DFT results

an O vacancy with 2 N in place of 2 O beside it near the interface of amorphous HfO2 on amorphous In2O3, 2.4 Å into the amorphous In2O3 from interface 1; TASK (remark: one site in one model; the glass itself may hold the carrier; a nearby site is lower; a lower state of another sort isn't counted; the same calculation in HSE06 missed its lab check); defect level (+4/+3) above EV of a-In2O3: 0.34 eV; defect level (+3/+2) above EV of a-In2O3: 0.80 eV